When a substitutional carbon impurity at the boron site in orthorhombic CrB (1 in 12) is calculated with GGA-PBEsol, the substitution energy is 1.45 eV.

We ran SevenNet-0 (machine-learned potential) on a substitutional bismuth impurity at the lead site in ordered PbZr0.5Ti0.5O3 (P4mm) (1 in 6) and found that its substitution energy is 0.84 eV.

We ran PET-OMAD-S (machine-learned potential) on Mo substituting for Ta in TaNbC2 (P3m1) (1 in 9) and found that its substitution energy is -0.09 eV.

We ran GGA-PBEsol on a substitutional mercury impurity at the gallium site in hexagonal GaP (1 in 18) and found that its substitution energy is 1.85 eV.

We ran GGA-PBE on a substitutional magnesium impurity at the aluminum site (site 1 of 3) in ordered Ga0.5Al0.5As (P1) (1 in 6) (remark: doubtful) and found that its substitution energy is 0.79 eV.

When a substitutional silicon impurity at the aluminum site in AlB2N3 (I-4m2) (1 in 5) is calculated with SCAN (remark: doubtful: it includes the strain energy of another functional's geometry), the substitution energy is 2.85 eV.

We ran rev-vdW-DF2 on a substitutional bismuth impurity at the antimony site (site 2 of 2) in GeSb2Se2Te2 (R3m) (1 in 8) and found that its substitution energy is -0.23 eV.

We ran GGA-PBEsol on a substitutional zirconium impurity at the lanthanum site in hexagonal La2O3 (P-3m1) (1 in 12) and found that its substitution energy is 1.91 eV.

When Ga substituting for Si (site 4 of 5) in TaSi5C6 (P3m1) (1 in 20) is calculated with GGA-PBEsol, the substitution energy is 1.72 eV.

When a substitutional tantalum impurity at the titanium site in C49-TiSi2 (1 in 10) is calculated with LDA, the substitution energy is 0.81 eV.

We ran GGA-PBEsol on a substitutional silver impurity at the silicon site (site 1 of 3) in ordered Sn0.25Si0.75O2 (Pmmm) (1 in 9) and found that its substitution energy is 10.31 eV.

We ran GGA-PBEsol on a substitutional iron impurity at the cobalt site (12-fold site) in Mn2Co21B6 (manganese cobalt boride) (Fm-3m) (1 in 21) (remark: doubtful) and found that its substitution energy is -0.05 eV.

When a substitutional iodine impurity at the tellurium site (next to 3 W) in NbWTe4 (niobium tungsten telluride) (P-6m2) (1 in 16) is calculated with LDA (remark: doubtful: it includes the strain energy of another functional's geometry), the substitution energy is 0.12 eV.

We ran LDA on N substituting for S (next to 2 Nb and 1 Ti) in TiNbS4 (Cmmm) (1 in 16) (remark: doubtful: it includes the strain energy of another functional's geometry) and found that its substitution energy is 0.47 eV.

We ran GGA-PBE on P substituting for As (next to 4 Ga) in Ga3AlAs4 (Amm2) (1 in 16) and found that its substitution energy is -0.10 eV.

When a substitutional chromium impurity at the tungsten site in TaWS4 (tantalum tungsten sulfide) (P-6m2) (1 in 4) is calculated with PBE+D3(BJ) (remark: doubtful), the substitution energy is 0.74 eV.